PBE+D3(BJ) run on hexagonal WMoS4 [P-6m2, No. 187] finished: static dielectric constant = 12.3
GGA-PBEsol run on InSbTe3, atomically thin sheet (remark: doubtful) finished: conduction band minimum below the vacuum level = 4.59 eV
LDA run on rhombohedral In2Ga3N5 [R3m, No. 160] (remark: doubtful: the gap is so narrow that the bands may be inverted) finished: effective mass of electrons = 0.06 mₑ
GGA-PBEsol run on monoclinic MnNiB2P2 [Pm, No. 6], (010) in-plane biaxial strain of -1.2% finished: net magnetization = 0.31 Bohr magnetons per atom